First-principles data

Formula	Symmetry	System	Theory	Largest persistent d-electron local moment in the paramagnet [μB]	Largest instantaneous d-shell magnetic moment [μB]
Co2 Fe1 Ge1	P4/mmm, tetragonal	biaxially strained by -1.6% in the (001) plane	PBEsol+DMFT	2.419	2.652